Simulation summary

crystal & symmetry & method & bulk elastic modulus [GPa] \\
\hline
NiCr2Si2O8 & P21/c, No. 14 & r2SCAN+U & 151 \\
BaAu2O2 & I41/amd, No. 141 & r2SCAN & 70 \\
La3NbO7 & Cmcm, No. 63 & r2SCAN & 129 \\
K2MgNb2O4F6 & Fmm2, No. 42 & r2SCAN+rVV10 & 69 \\
La3BiO6 & Ia-3, No. 206 & r2SCAN & 118 \\
Li3FeAl2O6 & I-42d, No. 122 & r2SCAN+U & 98 \\
Ir3O7 & P21/c, No. 14 & r2SCAN & 206 \\
AuScW2N4 & R-3m & r2SCAN & 278 \\